First-principles data

Calculations on ordered Si$_{0.5}$Sn$_{0.5}$ (Pnnm, orthorhombic) with HSEsol yield a computed E$_{g}$ of 0.98 eV.
With hybrid DFT (HSE06), we obtain for a (001) surface slab of CrEuO$_{3}$ (ca. 8 Å thick, outermost oxygen exchanged for selenium) a computed E$_{g}$ of 0.00 eV.
Calculations on FeMn$_{2}$Hf$_{3}$ (P4/mmm, tetragonal) with DFT (r2SCAN) yield a computed E$_{g}$ of 0.00 eV.
With DFT (r2SCAN), we obtain for the (11-20) face of CuMgAs (P6$_{3}$mc, hexagonal) (8.2 Å slab) a computed E$_{g}$ of 0.23 eV.
Calculations on ZrV2Mn (Immm) with hybrid DFT (HSE06) yield a computed E$_{g}$ of 0.00 eV.
Calculations on the (110) face of Ba$_{4}$P$_{2}$O (Cmce, orthorhombic) (13.0 Å slab) with HISS+SOC yield a computed E$_{g}$ of 1.51 eV.
With hybrid DFT (HSE06), we obtain for the (100) face of SnCd$_{2}$SiAs$_{4}$ (I-4, tetragonal) (14.9 Å slab) a computed E$_{g}$ of 1.30 eV.
With DFT (r2SCAN), we obtain for the (111) face of Ru$_{6}$Hf$_{2}$C (Fm-3m, cubic) (18.3 Å slab) a computed E$_{g}$ of 0.00 eV.
Calculations on the (110) face of SnIrRuMg (F-43m, cubic) (8.9 Å slab) with DFT (r2SCAN) yield a computed E$_{g}$ of 0.00 eV.
With DFT-PBEsol, we obtain for the (010) face of ordered Mg$_{0.25}$Cd$_{0.75}$Te (Cm, monoclinic) (9.2 Å slab) a computed E$_{g}$ of 1.87 eV.
Calculations on the (010) face of Zn$_{2}$CdSe$_{3}$ (Cc, monoclinic) (6.1 Å slab) with GW (G0W0@r²SCAN) yield a computed E$_{g}$ of 3.57 eV.
Calculations on Ga$_{4}$SrBaTe$_{8}$ (C222, orthorhombic) with PBE0 yield a computed E$_{g}$ of 1.82 eV.
With hybrid DFT (HSE06), we obtain for the (110) face of MoZr$_{2}$Mg (P4/mmm, tetragonal) (7.2 Å slab) a computed E$_{g}$ of 0.00 eV.
Calculations on the (100) face of CuTlF$_{3}$ (I4/mcm, tetragonal) (8.9 Å slab) with DFT-PBEsol yield a computed E$_{g}$ of 0.00 eV.
Calculations on Ru$_{6}$WMoGe$_{8}$ (R3, rhombohedral) with DFT-PBEsol yield a computed E$_{g}$ of 0.00 eV.
Calculations on the (100) face of Ag$_{4}$Pd$_{5}$ (I4/mmm, tetragonal) (16.8 Å slab) with hybrid DFT (HSE06) yield a computed E$_{g}$ of 0.00 eV.